Simulation summary

Task: estimate the rVV10 result for rhombohedral NiSe₂ in R3̄m (remark: doubtful).
Answer: c 16.37 angstrom